Simulation summary

crystal	symmetry	case	functional	remark	result
ordered In₀.₂₅Ga₀.₇₅	I4/mmm	(100) slab, 8.1 Å thick film	optB88-vdW	doubtful	electronic DOS in a window of about ±0.2 eV centered on the Fermi energy 0.371 states/eV per atom
L12 Au₃Cu	-	-	r2SCAN	doubtful	electronic DOS in a window of about ±0.2 eV centered on the Fermi energy 0.250 states/eV per atom
Sc2HfPd3Ge3	Amm2	(010) surface, 11.6 Å film	r²SCAN+D3(BJ)	-	electronic DOS in a window of about ±0.2 eV centered on the Fermi energy 0.442 states/eV per atom
La₃Co₃Bi	P6₃/m	(0001) slab, 10.6 Å thick film	HISS	-	electronic DOS in a window of about ±0.2 eV centered on the Fermi energy 0.232 states/eV per atom; near-EF spin polarization -31.97 %; max. atomic spin moment ms 1.951 μ_B
WPt₃Ni	C2/c	(110) slab, 8.4 Å thick film	PBEsol	-	electronic DOS in a window of about ±0.2 eV centered on the Fermi energy 1.001 states/eV per atom
RhAuCu₂	P4/mmm	(110) slab, 3.9 Å thick film	LDA	-	electronic DOS in a window of about ±0.2 eV centered on the Fermi energy 1.362 states/eV per atom
SrCaAg	C2/m	(001) slab, 21.7 Å thick film	PBEsol+D3(BJ)	-	electronic DOS in a window of about ±0.2 eV centered on the Fermi energy 0.802 states/eV per atom
ordered InP₀.₂₅As₀.₇₅	R3̄m	-	OFR2	-	electronic DOS in a window of about ±0.2 eV centered on the Fermi energy 0.567 states/eV per atom
Y3AlSe2	Immm	(001) surface, 19.0 Å film	BLYP	-	electronic DOS in a window of about ±0.2 eV centered on the Fermi energy 0.292 states/eV per atom
VMo₃	Immm	(010) slab, 6.5 Å thick film	r²SCAN+SOC	doubtful	electronic DOS in a window of about ±0.2 eV centered on the Fermi energy 1.079 states/eV per atom
ZrNbRu2	Fm-3m	-	vdW-DF-C09	-	electronic DOS in a window of about ±0.2 eV centered on the Fermi energy 0.972 states/eV per atom; Fermi velocity averaged over the Fermi surface 3.501 10⁵ m/s
SrAl	-	(10-10) film, slab thickness of about 12 Å	TM	-	electronic DOS in a window of about ±0.2 eV centered on the Fermi energy 0.911 states/eV per atom
V₂W₅	C2/m	(001) slab, 6.9 Å thick film	HSE06	-	electronic DOS in a window of about ±0.2 eV centered on the Fermi energy 0.687 states/eV per atom
CaGa₂Al	Pnma	(001) slab, 16.7 Å thick film	BEEF-vdW	-	electronic DOS in a window of about ±0.2 eV centered on the Fermi energy 0.288 states/eV per atom
SnHgS₂	P1̄	(100) slab, 7.5 Å thick film	PBEsol	-	electronic DOS in a window of about ±0.2 eV centered on the Fermi energy 0.268 states/eV per atom
Mg₃ZrCu₄	R3̄m	(101̄0) slab, 5.1 Å thick film	PBEsol	doubtful: the cells may differ in a second way, such as a distortion that only some of them made, so their differences needn't come from the stated change	electronic DOS in a window of about ±0.2 eV centered on the Fermi energy 0.621 states/eV per atom
Ta₄Rh	I4/m	-	r²SCAN+D3(BJ)-ATM	-	electronic DOS in a window of about ±0.2 eV centered on the Fermi energy 0.632 states/eV per atom
Sr₂Pt₄Si₃	I4̄m2	(100) slab, 4.1 Å thick film	r2SCAN	-	electronic DOS in a window of about ±0.2 eV centered on the Fermi energy 0.468 states/eV per atom
AuGa₂	-	(111) film, slab thickness of about 10 Å	PBEsol	-	electronic DOS in a window of about ±0.2 eV centered on the Fermi energy 0.423 states/eV per atom
HfRuPtSi₂	I4̄m2	(100) slab, 5.9 Å thick film	HSE06	-	electronic DOS in a window of about ±0.2 eV centered on the Fermi energy 0.411 states/eV per atom
PtPd₆Au₂	C2/m	(100) slab, 8.3 Å thick film	r2SCAN	-	electronic DOS in a window of about ±0.2 eV centered on the Fermi energy 1.567 states/eV per atom
Hf5In3	-	(110) film, about 11 Å thick ({100} on the underlying cubic axes)	PBEsol	-	electronic DOS in a window of about ±0.2 eV centered on the Fermi energy 1.026 states/eV per atom
Pt₃Te₈	R3̄	(0001) slab, 7.2 Å thick film	LDA	-	electronic DOS in a window of about ±0.2 eV centered on the Fermi energy 0.422 states/eV per atom
LaPtRhGe₂	-	(100) film, thickness ≈ 8 Å, indices referred to the ordered cell	N12	-	electronic DOS in a window of about ±0.2 eV centered on the Fermi energy 0.669 states/eV per atom
MnFe2Ni3	P4/nmm	(100) surface, 7.0 Å film	LDA	-	electronic DOS in a window of about ±0.2 eV centered on the Fermi energy 1.265 states/eV per atom; near-EF spin polarization -31.68 %; max. atomic spin moment ms 3.907 μ_B
YZrAs	I4/mmm	(100) slab, 4.0 Å thick film	PBEsol	-	electronic DOS in a window of about ±0.2 eV centered on the Fermi energy 1.390 states/eV per atom
Zr₂TiGa₂	P4/mbm	-	r2SCAN	-	electronic DOS in a window of about ±0.2 eV centered on the Fermi energy 0.454 states/eV per atom; near-EF spin polarization 20.09 %; max. atomic spin moment ms 1.236 μ_B
ThCr2Si2-type SrCo₂Si₂	-	(100) slab, 3.9 Å thick film	PBEsol	-	electronic DOS in a window of about ±0.2 eV centered on the Fermi energy 1.181 states/eV per atom
BaRhAg2In4	R-3m	-	r²SCAN+SOC	-	electronic DOS in a window of about ±0.2 eV centered on the Fermi energy 0.372 states/eV per atom
PdAu₂In	I4̄m2	-	HSE06	-	electronic DOS in a window of about ±0.2 eV centered on the Fermi energy 0.311 states/eV per atom; Fermi velocity averaged over the Fermi surface 11.01 10⁵ m/s
AuZnGe	F4̄3m	-	optB88-vdW	-	electronic DOS in a window of about ±0.2 eV centered on the Fermi energy 0.294 states/eV per atom; Fermi velocity averaged over the Fermi surface 10.45 10⁵ m/s
ScNiP	Pnma	(001) slab, 3.5 Å thick film	WC	-	electronic DOS in a window of about ±0.2 eV centered on the Fermi energy 0.729 states/eV per atom